Task: estimate the B3LYP-D4/C-PCM with 12 explicit outer waters result for [Fe(C2H8N2)(H2O)4]2+ (solvent: water) (octahedral, quintet, ligand bound by 2 amine N; ligand, in any protonation state: ethylenediamine).
Answer: mean iron–amine nitrogen bond length 2.194 Å, mean Fe–O(aqua) distance 2.205 Å, number of hydrogen bonds accepted from the solute by outer-shell water molecules 9 and number of hydrogen bonds accepted from outer-sphere water molecules 4

Task: estimate the rev-vdW-DF2//r2SCAN+rVV10 result for SiMe4 adsorbed on Si(110), with one H on each top Si atom (intact molecule, surface coverage 0.80 nm^-2) (remark: not checked against measurements).
Answer: binding energy to the surface (negative if bound) -0.29 eV

Task: estimate the rev-vdW-DF2//r2SCAN+rVV10 result for a neutral Si atom on Ga's site in bare (111)B face of GaAs reconstructed with 2×2 periodicity (1.66 nm² simulation cell) (remark: r2SCAN+rVV10 missed its lab check).
Answer: ΔE_seg (L6 → L4), <0 favourable 0.03 eV

Q: What does r2SCAN on r2SCAN+rVV10 geometries give for one Ar atom in a-Al2SiO5 (remark: not checked against measurements; a learned potential made the glass)?
A: The permeation energy barrier ΔE_perm (top of the easiest pathway through the glass, with the free gas as zero), median value for 5 cells is 3.18 eV.

Task: estimate the PBEsol result for a (111) SrTiO3/SrSnO3 perovskite SL ((m, n) = (3, 1) cation layers, stress σ = 0, space group C2/m) (remark: not checked against measurements; its symmetry isn't settled; a negative frequency is imaginary).
Answer: lowest zone-center optical phonon frequency of the 40-atom cell without LO-TO splitting -8 cm^-1 and ω_max(Γ) (optical modes, 40-atom cell, no LO-TO splitting) 803 cm^-1

Task: estimate the r2SCAN+rVV10 result for polar orthorhombic (Pca21) HfO2 with Ca on 3.12% of the cation sites and Nb on 6.25% of the cation sites (zero stress, single Hf29Nb2CaO64 SQS, single domain, axis 1 ∥ long axis, axis 3 ∥ P (fluorite reference)) (remark: not checked against measurements).
Answer: piezoelectric strain constant d33 -2.0 pm/V, piezoelectric strain constant d31 -3.0 pm/V, piezoelectric strain constant d32 -1.9 pm/V, piezoelectric strain constant d15 -2.4 pm/V, piezoelectric strain constant d24 7.3 pm/V and effective piezoelectric coefficient d33,f of a clamped film along c -3.50 pm/V

Task: estimate the r2SCAN+rVV10 result for the reaction Si-H + HCl → Si-Cl + H2 of one molecule with one Si-H bond in hydrogenated amorphous silicon carbonitride (SiCN:H) with 39% H (modelled as Si36N22C28H54) (at one 1.5 Å bond picked for a low product, with the attacked Si bonded to 1 H, 1 N and 2 C, and the leaving H to 1 Si, before the molecule comes) (remark: the glass is a bond-switching model).
Answer: Bader charge on the attacked Si atom 2.83 e and net Bader charge on the departing H -0.68 e

Task: estimate the B2GP-PLYP-D3(BJ)//ωB97X-D3(BJ) result for the gas-phase ion-pair formation e⁻ + N2O → NO⁻ + N⁺ + e⁻ (parent molecule: nitrous oxide) (remark: not checked against measurements).
Answer: thermochemical threshold at 0 K 19.39 eV

Task: estimate the scalar-relativistic ωB97M-V result for an isolated pair of neutral Mg and Xe atoms (lowest electronic state found, classical scattering by the repulsive part of the potential, by centre-of-mass energy) (remark: not checked against measurements).
Answer: cross section for momentum transfer at an energy of 100 eV 4.25 Å², cross section for momentum transfer at an energy of 300 eV 2.38 Å², cross section for momentum transfer at an energy of 1000 eV 1.19 Å² and cross section for momentum transfer at an energy of 3000 eV 0.555 Å²

Q: What does r2SCAN+rVV10 give for vacancy-compensated Lu-doped Pca2₁ Hf0.5Zr0.5O2, Lu on 6.25% of cation sites and vacancies on 1.56% of O sites (biaxially strained (+2%) (001) film, one Hf15Zr15Lu2O63 special quasi-random supercell, monodomain state, direction 1 the long axis and direction 3 the polar axis, with P measured from fluorite)?
A: The clamped-ion contribution to the piezoelectric constant e33 is 0.55 C/m2, the ion-relaxation contribution to e33 is -2.47 C/m2 and the C33 (clamped-ion) is 412 GPa.

Q: What does r2SCAN + spin-orbit coupling give for La3Ni3Zn (Cmcm) (r2SCAN structure, axes a < b < c)?
A: The G/A (ballistic) across (111) is 0.411 ×10¹⁵ S/m².

Q: What does B3LYP-D4/C-PCM give for the first transition state in the aqueous cleavage of the Si-N bond of Si(NHSiH3)(OSiH3)(OH)-NHSiH3 (a cluster model of silicon oxynitride) by water (helped by H3PO4) (3 further explicit waters, etchant at 1 mol/L, associative path; at this point: Si-O forms)?
A: The Si–N distance to the leaving group is 1.827 Å, the magnitude of the imaginary vibrational frequency is 86 cm^-1, the Si-O distance (forming bond) is 2.442 Å and the angle θ between the incipient bond and the bond to the leaving group (LG) is 75 degrees.

Q: What does ωB97X-D3(BJ) give for gaseous SnF3(OH) (name: trifluoro(hydroxo)tin)?
A: The centre-to-ligand Sn–F distance is 1.885 Å, the R_Sn–O is 1.917 Å, the smallest ∠(F–Sn–F) is 106 degrees, the maximum F–Sn–F valence angle is 109 degrees, the minimum F-Sn-O angle is 110 degrees and the max. bond angle F-Sn-O is 112 degrees.

Task: estimate the r2SCAN result for wz-AlN with La on 8.33% of all cation sites, ordered into alternate cation layers along c (Al44La4N48 cell at its equilibrium lattice parameters) (remark: the same calculation in r2SCAN+rVV10 missed its lab check).
Answer: in-plane optical dielectric constant (perpendicular to c) 4.67 and ion-clamped dielectric constant parallel to c 4.75

Q: What does optB88-vdW//r2SCAN+rVV10 give for the reaction Hf(NO3)4 → HfN4O12* (with its ring open) at a full inhibitor layer of (dimethylamino)trimethylsilane (bound by SiMe3(NMe2) → SiC5H14N* + ½ H2; 2.0 per nm²), less one molecule per cell, on pristine W(110) (1.48 nm² periodic slab model) (remark: not checked against measurements; other bonds change too)?
A: The E(adsorbed products) − E(separated reactants) is -19.73 eV.

Q: What does HSE06 on r2SCAN geometries give for an O atom (bonded to 1 In, 1 Ga and 1 Zn at 1.83 to 2.07 Å) in a-InGaZnO4 at a low density of 5.53 g/cm³ (defect-free quenched configuration #6) (remark: such values missed their lab check; a learned potential made the glass)?
A: The ¹⁷O NMR quadrupolar coupling parameter C_Q is 5.37 MHz.

Q: What does HSE06 give for interstitial Sn (Sn_i) diffusion in 4H-SiC (path: the lowest for long-range travel within one plane, charge 0) (remark: depends on the cell's size; not checked against measurements)?
A: The migration barrier is 2.79 eV, the pressure derivative of the migration barrier, dE_m/dP is 0.4 Å3, the dE_m/dε for in-plane biaxial strain, (001) plane (ε > 0 in tension) is 377 meV/%, the lowest (signed) strain coefficient of the migration energy among orientations, under uniaxial tension along [100] is 99 meV/% and the (∂E_m/∂ε)_max over orientations, uniaxial stress along [100], tension positive is 180 meV/%.

Q: What does HSE06 give for substitutional Cu on the Ti site in rutile TiO2 (P42/mnm) (charge 0, spin 3/2, about C1 symmetry, nucleus: O with 2 Ti at 1.87 to 1.98 Å and 1 Cu at 1.97 Å, 1.97 Å from the atom with the most spin, mean of 2 alike) (remark: a lower, rearranged state exists)?
A: The site-projected net spin of p character (PAW sphere) is 0.110 electrons.

Q: What does ωB97M-V//ωB97X-D3(BJ) give for gaseous AlMe3 (name: trimethylaluminium (TMA))?
A: The positive-ion energy change on relaxing from the neutral's geometry is -0.86 eV.

Q: What does ωB97X-D3(BJ) give for the product complex for the gas-phase ligand-exchange reaction NbI5 + Zn(C2H5)2 → Nb(C2H5)I4 + Zn(C2H5)I (spin multiplicity 1)?
A: The interatomic distance R(Nb-I) for the bond cleaved during the reaction is 2.86 Å, the Mayer bond order for the niobium–iodine bond that undergoes cleavage in the reaction is 0.80, the interatomic distance R(Zn-C) for the bond cleaved during the reaction is 4.37 Å, the Mayer bond order for the zinc–carbon bond that undergoes cleavage in the reaction is 0.00, the r(Nb–C) for the bond made in the reaction is 2.06 Å and the Nb-C MBO (bond formed on reaction) is 1.21.

Q: What does harmonic transition-state theory on optB88-vdW//rev-vdW-DF2 give for the elementary step CH3C(C)C* + * → CH2C(C)C* + H* on Ru(10-15) (remark: the same calculation in rev-vdW-DF2 missed its lab check on barriers)?
A: The log10 of the rate constant of the forward reaction in s⁻¹ at 200 °C is 6.8, the log10 of the rate constant of the forward reaction in s⁻¹ at 300 °C is 7.8, the log10 of the rate constant of the forward reaction in s⁻¹ at 400 °C is 8.5 and the log10(k_rev/s⁻¹) at 300 °C, per site at unit coverages is 6.5.

Task: estimate the PBEsol (partly with r2SCAN force constants) + T-matrix and Boltzmann transport result for a Cl interstitial in C (Fd-3m) (q = +1, without phonon-carrier scattering) (remark: the same calculation in r2SCAN missed its lab check on dopants that give free carriers; from a small supercell, whose images affect the defect strongly).
Answer: κ_ph (T = 300 K, n_def = 1 × 10¹⁷ cm⁻³) 2290 W m⁻¹ K⁻¹, k_L (300 K, defect conc. 1e18 cm⁻³) 2120 W m⁻¹ K⁻¹, phonon thermal conductivity at room temperature and a defect density of 1 × 10¹⁹ cm⁻³ 1380 W m⁻¹ K⁻¹ and lattice heat conductivity for 1 × 10²⁰ defects per cubic centimetre at room temperature 477 W m⁻¹ K⁻¹

Q: What does r2SCAN-D4//PBE0-D3(BJ) give for the gas-phase reaction SbCl → Sb + Cl?
A: The bond dissociation enthalpy (BDE) at 298 K is 314.3 kJ/mol.

Task: estimate the ωB97M-V//ωB97X-D3(BJ) result for the electron-impact fragmentation of MnBr(CO)3 gas into the anion MnBr(CO)2⁻ and the cation CO⁺ (remark: not checked against measurements; the double hybrid and the other functionals disagree; a ground state's spin is unsure; spin-contaminated).
Answer: thermochemical threshold at 0 K 13.15 eV

Q: What does r2SCAN+rVV10 give for the reaction H(surface) + 1/2 Br2(g) → Br(surface) + 1/2 H2(g) on Si0.5Ge0.5(100)-(2×1), one H on each dimer atom, with 0.8 H nm⁻² subsequently substituted by Br (in-plane supercell area: 1.23 nm2) (remark: this method missed its lab check on metals; one random arrangement of the alloy)?
A: The coverage-averaged reaction energy, 0 → this coverage is -1.45 eV.

Q: What does ωB97M-V//ωB97X-D3(BJ) give for the reaction MoH(CO)5(g) + e⁻ → MoH(CO)4⁻(g) + CO(g) (remark: not checked against measurements)?
A: The thermochemical threshold at 0 K is -1.35 eV.

Q: What does PBEsol give for the ledge along [1-12] on the (110)-oriented surface of Cu (Fm-3m) (obtained from the unreconstructed stepped (11 9 -1) surface with single-layer steps and 10.3 Å terraces) (remark: the same calculation in r2SCAN+rVV10 missed its lab check)?
A: The E_step per period along the step is 176 meV and the E_step per unit length is 40.3 meV/Å.

Task: estimate the LAK on r2SCAN geometries result for a Zn atom (bonded to 4 O; 2.90 Å from the defect) at an O vacancy holding one H (charge -1; as H on metal; the missing O was bonded to 2 Ga and 2 Zn; nearest metals Ga at 1.5 Å, Ga at 1.6 Å, Zn at 1.9 Å, Zn at 2.4 Å and Zn at 2.9 Å) in amorphous Ga-Zn oxide (Ga:Zn = 1:1) (remark: such values missed their lab check; a learned potential made the glass; metals trap two of the electrons, and in HSE06 such forms are almost never as stable as charge +1).
Answer: ⁶⁷Zn C_Q 23.5 MHz

Q: What does RPBE ΔSCF on r2SCAN+rVV10 geometries give for a surface Al atom (bonded to 6 Ni and 3 Al, and to C of the adsorbate; 0.1 Å below the adsorbate-free surface's top heavy atom) beside reacted hexafluorobutadiene (split into 2 × F (on Al) and C4F4 (on Al and Ni)) on bare NiAl(110) (coverage 1.08 per nm²) (remark: its lab check passed, but had no case like this; its calibration, in a metal, may not carry over; other products may be lower)?
A: The Fermi-referenced Al 2p3/2 XPS binding energy calibrated to a single measured peak is 72.72 eV.

Task: estimate the RPBE//rev-vdW-DF2 result for the reaction C6H6* → CHCHCHCHCHCH* on Co(0001).
Answer: apparent activation energy relative to the gas-phase reactant 1.26 eV

Q: What does r2SCAN-D4/SMD//B3LYP-D4 give for the cleavage of the Ge-H bond in Ge(GeH3)2(OH)-H (Ge cluster model) by aqueous OH⁻ (3 additional explicit water molecules, 1 M etchant, associative mechanism) (remark: this method missed its lab check; the change with temperature is unreliable; rough, as its top isn't a saddle; ωB97M-V's barriers for Ge and SiGe are far above those from measured etch rates)?
A: The per-bond log10 TST rate (rate in s⁻¹) for 1 M etchant at T = 80 °C is -2.6.

Task: estimate the harmonic transition-state theory on optB88-vdW//rev-vdW-DF2 result for the reaction cyclo[CH2CH2CH2CH2CH]* → cyclo[CH2CH2CH2CHCH]* + H* on Ru/Si-terminated CsCl-type RuSi(110) (remark: the same calculation in rev-vdW-DF2 missed its lab check on barriers).
Answer: log10 of the rate constant of the forward reaction in s⁻¹ at 200 °C 5.7, log10 of the rate constant of the forward reaction in s⁻¹ at 300 °C 7.0, log10 of the rate constant of the forward reaction in s⁻¹ at 400 °C 8.0 and log10(k_rev/s⁻¹) at 300 °C, per site at unit coverages 5.9